Within PET-OMAD-S (machine-learned potential), the RuIrPd(11-20) surface [P3m1] (film 6.8 angstroms in thickness) is found to have a surface energy of 2.7 J m⁻².
Within r2SCAN+D4, the (100) surface of Ba4SbBiO [I4mm] (5.2 Å film) is found to have a surface energy of 0.5 J m⁻².
the MgYNiCu(110) surface [F-43m] (film 9.2 angstroms in thickness) was studied in DFT-HSE06 (remark: doubtful: it includes the strain energy of another functional's geometry), where its surface energy equals 1.0 J m⁻².
The (0001) surface of Pd [R-3m] (13.6 Å film) was studied in DFT-HSE06 (remark: doubtful: it includes the strain energy of another functional's geometry), where its surface energy equals 1.2 J m⁻². Measurements on Pd (fcc, Fm-3m) find a mean surface energy of 2.1 J/m².
Within BLYP, the Sc3Au2Cu(110) surface [P4/mmm] (film 11.7 angstroms in thickness) (remark: doubtful: it includes the strain energy of another functional's geometry) is found to have a surface energy of 1.0 J m⁻².
Within HISS, the (11-20) surface of Ge5Si4C [R3m] (3.8 Å film) (remark: doubtful: it includes the strain energy of another functional's geometry) is found to have a surface energy of 0.8 J m⁻².
The (010) surface of Sr2YSbO6 [P21/c] (5.9 Å film) was studied in MACE-MPA-0 (machine-learned potential), where its surface energy equals 1.1 J m⁻².
Within SevenNet-0 (machine-learned potential), the Ru4Ni(001) surface [Immm] (film 13.1 angstroms in thickness) is found to have a surface energy of 3.2 J m⁻².
the TaPt4(100) surface [I4/m] (film 12.5 angstroms in thickness) was studied in EAM (force field), where its surface energy equals 2.3 J m⁻².
Within DFT-PBEsol, the NaCl-type strontium sulfide(001) surface (film 17.9 angstroms in thickness) is found to have a surface energy of 0.4 J m⁻².
the Zr8Au(100) surface [I4/mmm] (film 4.8 angstroms in thickness) was studied in HISS (remark: doubtful: it includes the strain energy of another functional's geometry), where its surface energy equals 1.9 J m⁻².
The (11-20) surface of NiAs-type BaO [P63/mmc] (3.7 Å film) was studied in rigid-ion Morse (force field), where its surface energy equals 1.0 J m⁻².